We ran B2GP-PLYP-D3(BJ)//ωB97X-D3(BJ) on the gas-phase dissociative ionization e⁻ + TiHCl3 → TiCl3⁺ + H + 2 e⁻ (remark: not checked against measurements) and found that its thermochemical threshold energy at 0 K is 10.92 eV.